First-principles data

β-Si₃N₄(0001) surface terminated with 6.0 NH₂ and 6.0 NH per nm², band of the Si-N stretch of NH bonded to Hf and Si (mixed with the motion of the slab's own bonds; one mode per cell) at the reacting site after the step N-H* + Hf(MeCp)2Me(OMe) → N-Hf(MeCp)2(OMe)* + CH4, computational cell 1.5 nm² in area by rev-vdW-DF2 (remark: such values missed their lab check in r2SCAN+rVV10; the product may have lower forms) → harm. freq. 849 cm-1
bare Si0.5Ge0.5(100), with buckled dimers (p(2×2)), surface Ge atom (bonded to 3 Si, and to Al of the adsorbate; 0.3 Å below the adsorbate-free surface's top heavy atom) beside reacted AlMe3 (split into C2H6Al (on Ge and Si) and CH3 (on Si)), coverage 0.82 per nm² by HSE06 ΔSCF on r²SCAN+rVV10 geometries (remark: its lab check passed, but had no case like this; one random arrangement of the alloy; a 3p hole stands in for the 3d one; other products may be lower) → Ge 3d5/2 binding energy (referenced to the vacuum level of the adsorbate-free surface, calibrated to one measured line) 33.94 eV, EB(Ge 3d5/2) − EB(substrate Ge 3d5/2) 0.00 eV
clean (0001) surface of ruthenium, reaction Hf(NMe2)4 → C8H23HfN4* + H* (by C-H scission; Hf(NMe2)4 = tetrakis(dimethylamido)hafnium) at a full inhibitor layer of pivalic acid (bound by tBuCOOH → C5H9O2* + ½ H2; 3.8 per nm²), surface cell area 1.57 nm², p = 10 Pa by transition-state theory on r²SCAN+rVV10 (remark: not checked against measurements; assumes that the H is carried off; with estimated vibrations) → base-10 logarithm of the per-site net rate in s⁻¹ at 150 °C, assuming no competing reactions -14.2, base-10 logarithm of the per-site net rate in s⁻¹ at 250 °C, assuming no competing reactions -12.8, base-10 logarithm of the per-site net rate in s⁻¹ at 350 °C, assuming no competing reactions -11.8
surface step IrCl₃* + Al* → IrCl₂* + AlCl* on the (111) face of iridium by r²SCAN+rVV10//rev-vdW-DF2 (remark: the same calculation in rev-vdW-DF2 missed its lab check; a lower minimum lies just before the saddle; the top lies below the separated reactants or products) → Ea relative to separately adsorbed reactants -0.38 eV
amorphous Al2O3, reaction Al-O + HBr → Al-Br + H-O of one molecule with one Al-O bond, at one 1.72 Å bond picked for a low product, with the attacked Al bonded to 4 O, and the leaving O to 3 Al at angles of 127° and 148° to the bond by PBE0-D3(BJ) on r²SCAN+rVV10 geometries (remark: a learned potential made the glass; the molecule falls apart with no barrier; the attacked bond doesn't fully break) → computed HOMO–LUMO gap of the product cell at Γ 5.80 eV
N on O's site in amorphous In-Zn oxide (In:Zn = 1:2), at an O site originally bonded to Zn at 1.96 Å, Zn at 2.03 Å, In at 2.06 Å, In at 2.46 Å by r²SCAN (remark: a learned potential made the glass; not checked against measurements, and a related check on crystals missed; a single hole may be bound too weakly; one site in one model) → (0/1+) level's depth below the conduction band minimum 0.51 eV, (1-/0) level's depth below the conduction band minimum 0.35 eV, (0/1+) level relative to the valence band maximum 0.31 eV, (1-/0) level relative to the valence band maximum 0.47 eV
2H-molybdenum disulfide (space group P6₃/mmc), substitutional Br on the S site by HSE06 → nearest-neighbor Br-Mo distance (charge state 0) 2.58 Å, off-centre displacement of the Br atom at charge 0 0.30 Å, nearest-neighbor Br-Mo distance (charge state -1) 2.65 Å, off-centre displacement of the Br atom at charge -1 0.32 Å
reaction Ti(CH3C(CH2)CH3)(CH3)Cl2* → Ti(CH3)Cl2* + CH3C(CH2)CH3* on Al3Ti(110) by non-spin-polarized r²SCAN+rVV10//rev-vdW-DF2 (remark: the same calculation in rev-vdW-DF2 missed its lab check; these minima needn't be the lowest) → forward Eb with the local minimum just ahead of the TS on the path as initial state 0.215 eV, reverse Ea from the product-side minimum next to the TS 0.155 eV
aqueous cleavage of the Al-O bond of [C2H8AlO8]⁺ (SMILES O=C1[O][Al+:1](<-[OH2])(<-[OH2])(<-[OH2])(<-[OH2:2])[O]C1=O, between its mapped atoms) by water, extra explicit H2O: 3, medium: pure water, reaction: water exchange by LC-ωPBE-D3(BJ)/SMD//B3LYP-D4 (remark: this method missed its lab check; ωB97M-V's barriers on metals are below measured ones) → Gibbs energy of activation at 25 °C taken as the largest increase from the reactants or any preceding minimum 34.2 kJ/mol, base-10 logarithm of the per-bond Eyring rate (s⁻¹) in neat water at 25 °C 6.8
model SiOCH: methylated a-SiO₂, 2.8 Si-CH₃ nm⁻², 1.4 OH nm⁻², diethyl disulfide adsorbed, surface cell area 1.45 nm², p = 10 Pa by transition-state theory on r²SCAN+rVV10 (remark: not checked against measurements; one patch of a glass that a learned potential made; the slab may have a lower form) → log10 θeq of the intact molecule at 250 °C, neglecting reactions -6.7
fcc Cu(100) with one adsorbed Cu atom per cell, lateral cell area of 102 Å² by LAK + Boltzmann transport (remark: the same calculation in r2SCAN missed its lab check) → non-specularity 1 − p of electron scattering (0 if specular) 0.152, surface-scattering contribution to the resistivity–thickness product per surface, thick-film limit 1.73 μΩ cm nm, diffuse scattering cross section per defect 14.8 Å², increase in ρt over the clean surface, normalized to 1 defect per nm² 1.69 μΩ cm nm
interstitial H in amorphous InGaZnO4, 168-atom sample no. 4, Fermi level at the conduction band minimum, against ½H2 by DD-PBE0 (remark: a learned potential made the glass; the activation energy is too high, to judge by measurements; the highest saddle's energy is only estimated) → combined formation (lowest) and long-range migration energy, E_f + Eb, in the +1 charge state 0.79 eV
non-crystalline HfO₂ with 6.7 surface OH groups per square nanometer, reaction O-[C4H12NSi]* + HfCp(NMe2)3 → O-Hf(C5H5)(NMe2)2* + [C4H12NSi]NMe2 (HfCp(NMe2)3 = (cyclopentadienyl)tris(dimethylamido)hafnium) at a full inhibitor layer of bis(dimethylamino)dimethylsilane (bound by SiMe2(NMe2)2 + H* → SiC4H12N* + C2H7N; 1.7 per nm²), less one molecule per cell,, surface cell area 1.19 nm², p = 10 Pa by transition-state theory on ωB97M-V//r²SCAN+rVV10 (remark: not checked against measurements; from a constrained structure, not a true saddle; one patch of a glass that a learned potential made; with estimated vibrations) → common logarithm of the forward reaction rate coefficient (per second, from the adsorbed state) at 250 °C -11.1
pristine molybdenum (110) substrate, C atom (bonded to 2 H, O and C) of intact adsorbed EtOH, surface concentration Γ = 0.89 nm⁻² by r²SCAN ΔSCF on r²SCAN+rVV10 geometries (remark: not checked against measurements) → core-level C 1s binding-energy shift (relative to C bonded to 2 H, O and C in gaseous EtOH, after adding the adsorbate-free surface's work function) -0.94 eV, initial-state part of the C 1s shift (relative to C bonded to 2 H, O and C in gaseous EtOH, after adding the adsorbate-free surface's work function) 1.89 eV, final-state (screening) part of the C 1s shift (relative to C bonded to 2 H, O and C in gaseous EtOH, after adding the adsorbate-free surface's work function) -2.83 eV
MFM capacitor at V = 0 (film: Pca21 Hf₀.₅Zr₀.₅O₂ (111), both electrodes: Ru (0001)), 6 cation planes thick, ordered alloy, hcp Ru strained to fit the film, abrupt single-domain model, polarization counted from cubic fluorite, polarized from bottom to top, with one O vacancy just above cation plane 5 from the bottom (by its place in the cubic fluorite), on a site that is fourfold in the bulk, one per 45 Å², neutral cell by r²SCAN+rVV10 (remark: not checked against measurements) → uncorrected E_vac relative to O₂ at 0 K 6.13 eV, Bader electron transfer from the defect to the bottom electrode atoms 0.12, defect-to-top-electrode electron transfer (Bader, electrode atoms only) 0.43
GaN:Be (P63mc, [Be] = 2.7×10²¹ cm⁻³, 6.25% of Ga sites), without spin-orbit coupling, periodic arrangement of neutral dopant atoms, undoped bulk r2SCAN cell dimensions by HSE06 on r²SCAN geometries (remark: this method missed its lab check; the Fermi level is uncertain) → blue shift of the absorption edge 0.390 eV
SiClF₃(ads) → SiClF₂(ads) + F(ads) on Si-terminated RhSi(011) (MnP type, axes b < a < c) by RPBE//rev-vdW-DF2 (remark: not checked against measurements) → energy change of the surface reaction, each species adsorbed on its own -0.80 eV
amorphous In-Ga-Zn-O (In:Ga:Zn = 5:1:3), random atom, no defects by LAK ΔSCF on r²SCAN geometries (remark: not checked against measurements; a learned potential made the glass) → Zn 2p core-level shift (CLS) averaged over 8 sites and referenced to the mean Zn binding energy in the defect-free film -0.07 eV, XPS binding-energy shift of Zn 2p from the zinc average in the defect-free film (lowest value among 8 sites) -0.39 eV, Zn 2p chemical shift with respect to the average Zn 2p binding energy in the defect-free film, highest of 8 sites 0.58 eV, intersite spread in the chemical shift of the Zn 2p photoelectron binding energy (1σ, 8 sites) 0.31 eV
adsorbed GeCl₄ on unpassivated Ge(100) with a p(2×2) buckled-dimer reconstruction, non-dissociative adsorption, θ = 0.78 nm⁻² by HSE06-D3//r²SCAN+rVV10 (remark: the same calculation in r2SCAN+rVV10 missed its lab check; at best metastable, as a reacted form is lower in r2SCAN+rVV10) → E_ads (negative for stable adsorption) -0.65 eV
monoclinic zirconia, substitutional Fe on the Zr site, most stable geometry for each charge state by HSE06 (remark: the supercell may bias an open shell's anisotropy; not checked against measurements) → Fermi level above EV at which the stable charge state changes between -1 and -2, for a hydrostatic volume change of -1.5% 3.563 eV, Fermi level above EV at which the stable charge state changes between -1 and -2, for a hydrostatic volume change of +1.5% 3.398 eV, (-1/-2) charge transition level above the VBM at -2% biaxial strain in the (001) plane 3.775 eV, (-1/-2) charge transition level above the VBM at +2% biaxial strain in the (001) plane 3.234 eV, (-1/-2) charge transition level above the VBM at -1% strain under uniaxial stress along [100] 3.538 eV, (-1/-2) charge transition level above the VBM at +1% strain under uniaxial stress along [100] 3.407 eV
amorphous In-Ga-Zn-O (In:Ga:Zn = 1:3:2), Zn atom (bonded to 5 O; to 4 O without the defect; 3.87 Å from the defect) at interstitial H (charge -1; as a hydroxyl; nearest metals Ga at 2.3 Å, Zn at 2.5 Å, Ga at 2.8 Å, Zn at 2.8 Å and Ga at 2.9 Å) by r²SCAN (remark: such values missed their lab check; a learned potential made the glass; metals trap two of the electrons, and in HSE06 such forms are almost never as stable as charge +1) → ⁶⁷Zn C_Q 9.5 MHz, electric-field-gradient (EFG) asymmetry η 0.74
reaction Me-amd* → CH3NC(CH3)NCH2* + H* on Ni-terminated δ-Ni2Si(100) (axes b < a < c), Me-amd: N,N'-dimethylacetamidinate by RPBE//rev-vdW-DF2 → energy barrier for the surface reaction from the adsorbed initial state 0.94 eV
4H-polytype SiC, (0001̄) surface with bilayer steps, remaining dangling bonds terminated by H, reaction NH3(g) → NH2* + H* (dissociative adsorption) at two neighbouring atoms of a step's edge (bare Si and bare Si), slab model with a 2.62 nm² lateral cell by r²SCAN+rVV10 (remark: this method missed its lab check on barriers; a spin crossing wasn't calculated; a structure isn't fully relaxed; its electronic state is in doubt) → saddle-point energy relative to the separated reactants -1.15 eV
HfO₂ on (001) germanium, mean line of the regular Hf atoms inside the amorphous HfO2 in a stack by r²SCAN ΔSCF on HSE06 geometries (remark: one small model of the interface) → difference of the Hf 4f binding energy from that of gaseous HfF4 (the solid's counted from the valence band maximum of Ge, and the gas's from the vacuum level) -9.40 eV
amorphous Ga₂O₃ (a-Ga₂O₃), Ga atom (bonded to 5 O; 2.60 Å from the defect) at interstitial H (charge +1; as a hydroxyl; nearest metals Ga at 2.4 Å, Ga at 2.6 Å, Ga at 2.6 Å, Ga at 3.1 Å and Ga at 3.4 Å) by r²SCAN (remark: not checked against measurements; a learned potential made the glass; includes a lasting rearrangement of the glass; without the cell's charged background, about 0.2 eV higher per unit of positive charge; with the core hole its sign may differ) → Ga 1s BE shift (initial state only) vs. mean Ga BE of the defect-free film 0.38 eV, ΔEB(Ga 1s, initial state) with respect to the same site in the defect-free cell 0.30 eV
Si (silicon), complex of substitutional Zn and substitutional Zn, charge +1, spin 1/2, about C2h symmetry, nucleus: Si with 4 Si at 2.33 to 2.36 Å, 3.81 Å from the atom with the most spin, mean of 4 alike by r²SCAN on HSE06 geometries (remark: probably depends on the cell's size; sensitive to the k-mesh) → net unpaired spin inside the atomic Voronoi polyhedron 0.011 electrons
Al(CH₃)₂ClF on Al-terminated Al₃Ta(110) by rev-vdW-DF2 → minimum bond length from adsorbed-species chlorine to surface aluminum 2.42 Å, minimum bond length from adsorbed-species fluorine to surface aluminum 1.86 Å, length of the longest Al-C bond within the adsorbed species 1.96 Å, Al–Cl bond length in the adsorbate 2.32 Å, Al–F bond length in the adsorbate 1.82 Å
the reaction EtCpH* → (EtCp)* + H* on Al-terminated RuAl(100), EtCpH: 1-ethylcyclopentadiene by harmonic transition-state theory on optB88-vdW//rev-vdW-DF2 (remark: the same calculation in rev-vdW-DF2 missed its lab check on barriers) → lg(k_fwd/s⁻¹) at 200 °C 8.2, lg(k_fwd/s⁻¹) at 300 °C 9.2, lg(k_fwd/s⁻¹) at 400 °C 9.8, log10 of the reverse rate constant in s⁻¹ at 300 °C, per site at unit coverages 6.2, common logarithm of the reaction probability per molecule striking the surface from the gas at 300 °C 0.0
an isolated pair of neutral Cr and Pt atoms, lowest electronic state found, spin-unrestricted by scalar-relativistic r²SCAN → ⟨S²⟩ at 0.3 Å 2.01, ⟨S²⟩ at 0.35 Å 2.01, ⟨S²⟩ at 0.4 Å 2.01, ⟨S²⟩ at 0.45 Å 2.02, ⟨S²⟩ at 0.5 Å 2.02, ⟨S²⟩ at 0.6 Å 6.01
In₂O₃:Nb (Ia-3, 6.25% of In sites, [Nb] = 1.9×10²¹ cm⁻³), dopants: neutral and periodic, site neighbors: 6 O, lattice: undoped r2SCAN, site symmetry: 2, SOC: off by HSE06 on r²SCAN geometries (remark: not checked against measurements) → computed forbidden energy gap of the dopant-free host 2.587 eV
amorphous In-Ga-Zn-O (In:Ga:Zn = 2:1:1), In atom (bonded to 6 O; to 5 O without the defect; 3.84 Å from the defect) at interstitial H (charge -1; as H on metal; nearest metals Ga at 1.5 Å, In at 2.3 Å, In at 2.9 Å, In at 3.1 Å and In at 3.3 Å) by r²SCAN (remark: not checked against measurements; a learned potential made the glass; usually not the lowest form at this charge; includes a lasting rearrangement of the glass; without the cell's charged background, about 0.2 eV higher per unit of positive charge; with the core hole its sign may differ) → In 1s BE shift (initial state only) vs. mean In BE of the defect-free film 0.04 eV, ΔEB(In 1s, initial state) with respect to the same site in the defect-free cell -0.15 eV
the gas-phase dissociation BMe(NMe3)⁺ → BMe⁺ + NMe3 by ωB97M-V//ωB97X-D3(BJ) (remark: not checked against measurements) → D(0 K) 3.99 eV